formula  system  method  remark  core-level Al 2p3/2 binding-energy shift (relative to the substrate's own line) [eV]
bare RuAl(110)  surface Al atom (bonded to 6 Ru and 3 Al, and to Cl of the adsorbate; level with the adsorbate-free surface's top heavy atom; one of 3 alike) beside reacted SiMeCl3 (split into CH3Si (on Al and Ru) and 3 × Cl (on Al and Ru)), coverage 1.00 per nm²  RPBE ΔSCF on r²SCAN+rVV10 geometries  its lab check passed, but had no case like this; other products may be lower  0.60